hexagonal BN with the boron atoms at (0,0), (1,-1) and (1,1) and the nitrogen atoms at (-1,-1), (0,0) and (1,0) replaced by carbon was studied in ΔSCF with r2SCAN (spin-purified singlet), where its zero-phonon line (ZPL) equals 1.720 eV.

the charge-neutral OV centre in cubic (3C) SiC subjected to (+0.15, +0.15, −2)% strain was studied in PBE, where its zero-phonon line (ZPL) equals 1.315 eV, its total HR factor (S) equals 0.961 and its radiative decay lifetime equals 29.5 ns.